{"compound": "Mg8Y3", "space_group": "R-3m", "method": "r2SCAN meta-GGA", "average QTAIM charge of Y [e]": 0.74, "average QTAIM charge of Mg [e]": -0.20}
{"compound": "C7H6BrCl", "space_group": "Pna2_1", "method": "r2SCAN+rVV10", "average QTAIM charge of C [e]": -0.01, "average QTAIM charge of H [e]": 0.08, "average QTAIM charge of Br [e]": -0.09, "average QTAIM charge of Cl [e]": -0.32}
{"compound": "C7H15NO3", "space_group": "P2_1", "method": "r2SCAN+rVV10", "average QTAIM charge of C [e]": 0.45, "average QTAIM charge of H [e]": 0.11, "average QTAIM charge of O [e]": -1.27, "average QTAIM charge of N [e]": -1.03}
{"compound": "PtPd5Ti6", "space_group": "Immm", "method": "r2SCAN meta-GGA", "average QTAIM charge of Ti [e]": 1.29, "average QTAIM charge of Pd [e]": -1.21, "average QTAIM charge of Pt [e]": -1.71}